When Ba3Cu3Sc4O12(100) surface (space group I4/mcm) (2 O termination above Ba, from the bulk band edges) is calculated with HSE06, the VBM depth below vacuum is 5.57 eV.

We ran r²SCAN on Ag2Ga2Se3S(001) surface (space group C2) (Ag termination above Se, from the bulk band edges) and found that its VBM depth below vacuum is 5.56 eV.

When the (110) surface of zircon-type ScAsO4 (space group I41/amd) (ending in 2 O over ScAs, from the bulk band edges) is calculated with r²SCAN, the VBM depth below vacuum is 8.56 eV.

When the (010) surface of Sr3CaSn4O12 (space group Pm) (ending in SrCaO2 over O, from the bulk band edges) is calculated with HSE06, the VBM depth below vacuum is 5.53 eV.

We ran r²SCAN on the (001) surface of BaLaCuS3 (space group Pnma) (ending in Ba over S, from the bulk band edges) and found that its VBM depth below vacuum is 3.50 eV.

We ran r²SCAN on Bi4O7(100) surface (space group P-1) (half a plane of Bi2O2 termination above 3 O, from the bulk band edges) and found that its VBM depth below vacuum is 6.25 eV.

When the (10-11) surface of Ba3ZnTa2O9 (space group P-3m1) (ending in half a plane of ZnO2 over BaO, from the bulk band edges) is calculated with r²SCAN, the VBM depth below vacuum is 5.69 eV.

When the (100) surface of BaIn2O4 (space group P21/c) (ending in O over BaIn, from the bulk band edges) is calculated with r²SCAN, the VBM depth below vacuum is 5.43 eV.

We ran r²SCAN+rVV10 on Cd2Sn2SbP3(100) surface (space group C2) (half a plane of SbP termination above Sn, from the bulk band edges) and found that its VBM depth below vacuum is 5.10 eV.

We ran r²SCAN on NdBi2O4Cl(102) surface (space group P4/mmm) (O termination above O and Bi, from the bulk band edges) (remark: 4f levels left out) and found that its VBM depth below vacuum is 6.02 eV.

When Co4SnS8(110) surface (space group F-43m) (half a plane of S termination above Co, half a plane of S and Co2SnS4, from the bulk band edges) is calculated with HSE06, the VBM depth below vacuum is 6.43 eV.

When Tl3BiCl6(110) surface (space group P42/m) (half a plane of Tl termination above Cl, from the bulk band edges) is calculated with HSE06, the VBM depth below vacuum is 6.49 eV.